Formula & Space group & Case & Method & Remark & Result \\
\hline
monoclinic As$_2$Se$_3$ & - & Mo at an interstitial site & HSE & a lower state may be missing; less sure for a partly filled d or f shell; a charge may not be stable; this method missed its lab check & transition level above valence band (0/-1) 1.39 eV; transition level below conduction band (0/-1) 0.66 eV; transition level above valence band (-1/-2) 1.62 eV; transition level below conduction band (-1/-2) 0.44 eV \\
sinoite (Si$_2$N$_2$O) & - & missing Si atom, net spin 0 μB at charge 0 and 1 μB at charge -1, in a metastable form at charge -1 & r²SCAN & one charge is never the lowest (negative U); this method missed its lab check & transition level above valence band (0/-1) 2.57 eV; transition level below conduction band (0/-1) 3.06 eV \\
alpha-As$_2$Te$_3$ & - & substitutional Sn impurity at the As site, on the 4i site with 6 Te neighbours at a mean 2.87 Å & DD-RSH-CAM & spin-orbit coupling matters here, and is left out; a charge may not be stable; this method missed its lab check & transition level above valence band (+1/0) 0.35 eV; transition level below conduction band (+1/0) 0.26 eV; transition level above valence band (0/-1) 0.38 eV; transition level below conduction band (0/-1) 0.22 eV \\
monoclinic HfO$_2$ & P2$_1$/c, #14 & substitutional Os impurity at the Hf site, net spin 2 μB at charge 0 and 1 μB at charge -1 & r²SCAN & this method missed its lab check & transition level above valence band (0/-1) 2.86 eV; transition level below conduction band (0/-1) 1.72 eV \\
alpha-quartz SiO$_2$ & P3$_2$21, #154 & substitutional Y impurity at the Si site, in its lowest form at each charge & DD-r²SCAN & not checked against measurements & transition level above valence band (0/-1) 3.46 eV; pressure coefficient of the transition level's height above the valence band (0/-1) 66 meV/GPa; pressure coefficient of the transition level's depth below the conduction band (0/-1) 63 meV/GPa \\
La on W's site in free-standing monolayer 2H-WS2 & - & - & r²SCAN+rVV10+SOC & such values missed their lab check & transition level above valence band (-1/-2) 1.68 eV; transition level below conduction band (-1/-2) 0.03 eV; transition level relative to the vacuum level (-1/-2) -4.04 eV \\
Cl on Sb's site in free-standing monolayer antimonene (buckled honeycomb) & - & - & rev-vdW-DF2 & the same atoms are lower as another defect; such values missed their lab check & transition level above valence band (0/-1) 1.26 eV; transition level below conduction band (0/-1) -0.04 eV; transition level relative to the vacuum level (0/-1) -3.70 eV \\
tetragonal ZrO$_2$ & - & substitutional Se impurity at the O site & HSE & the carriers may be the host's own; the host's gap may be too narrow & transition level above valence band (0/-2) 5.23 eV; transition level below conduction band (0/-2) 0.50 eV \\
interstitial O in amorphous In-Ga-Zn oxide (In:Ga:Zn = 1:1:2) & - & at a site where it rests at charge 0 as a peroxide ion, with O bonded to Zn at 1.96 Å, In at 2.16 Å, and O bonded to Zn at 2.00 Å, Zn at 2.25 Å & HSE & a learned potential made the glass; not checked against measurements, and a related check on crystals missed; one site in one model & transition level above valence band (0/-2) 1.73 eV \\
3C-SiC & - & Ni at an interstitial site & G0W0@r²SCAN + r²SCAN relaxation energies & a lower state may be missing; less sure for a partly filled d or f shell; not converged with the cell's size; not checked against measurements & transition level above valence band (+1/0) 0.65 eV \\
beta-Si$_3$N$_4$ & - & substitutional P impurity at the Si site, net spin 1 μB at charge -2 and 0 μB at charge -3 & HISS & it has rearranged away from the named sites; one charge is never the lowest (negative U); this method missed its lab check & transition level above valence band (-2/-3) 5.28 eV; transition level below conduction band (-2/-3) 1.35 eV \\
zinc-blende GeSi & F-43m & Ga on Ge's site & HSE & may be too deep; not checked against measurements & transition level above valence band (0/-1) 0.12 eV; transition level below conduction band (0/-1) 0.97 eV \\
HfZrO$_4$ & P2$_1$, #4 & As at an interstitial site, an ordered alloy & HSE & a lower state may be missing; the guest may have taken a host atom's site; the host's gap may be too narrow; this method missed its lab check & transition level above valence band (-1/-3) 3.84 eV; transition level below conduction band (-1/-3) 1.91 eV \\
Y_i in a-SiCN:H ([H] = 39 at.%) & - & mean over cells' lowest sites & r²SCAN+rVV10 on r²SCAN geometries & not checked against measurements; the glass is a bond-switching model & transition level above valence band (+3/+1) 0.19 eV; transition level above valence band (+1/0) 2.83 eV \\
N_Cl in free-standing monolayer β-ZrNCl & - & - & rev-vdW-DF2 & such values missed their lab check & transition level above valence band (0/-2) 1.42 eV; transition level below conduction band (0/-2) 0.49 eV; transition level relative to the vacuum level (0/-2) -5.46 eV \\
substitutional F on the Se site in freestanding 1T-ZrSe$_2$ monolayer & - & - & r²SCAN+rVV10 & a shallow level, mostly set by the cell's size; depends on the cell's size; such values missed their lab check & transition level above valence band (+1/0) 0.70 eV; transition level below conduction band (+1/0) 0.14 eV; transition level relative to the vacuum level (+1/0) -5.29 eV \\